First-principles data

Q: What does HSE06@PBE give for the (100) face of tetragonal GeSiO₄ [P4̄2₁m, tetragonal] (4.3 Å slab)?
A: The electron affinity is 5.0 eV.

As measured, TiO2 (rutile, P42/mnm) has an electron affinity of 3.9 eV (approximate).
Q: What does HSEsol give for the (100) face of rutile (TiO₂) (11.5 Å slab)?
A: The electron affinity is 5.2 eV.

Experiment gives SnSe2 (P-3m1) an electron affinity of 5.18 eV (n-type).
Q: What does HSEsol give for a sheet of 1T-SnSe2 [P-3m1] (2 layers)?
A: The electron affinity is 5.2 eV.

Task: estimate the DFT-PBE result for the (112̄0) face of rhombohedral Na₂ClBr [R3̄m, rhombohedral] (10.4 Å slab).
Answer: electron affinity 2.2 eV